rVV10 predicts that hexagonal Mg2Ge(10-10) (P-62m) (t_film = 18.5 Å) has a DOS near EF (about ±0.2 eV) of 0.239 states/eV per atom.
PBEsol predicts that a (10-10)-cut slab of Fe3Sn (roughly 9 Å in thickness, outermost Sn sites occupied by Pb) has a DOS near EF (about ±0.2 eV) of 0.761 states/eV per atom, a spin polarisation near the Fermi level of -9.85 % and a maximum local spin moment of 2.422 Bohr magnetons.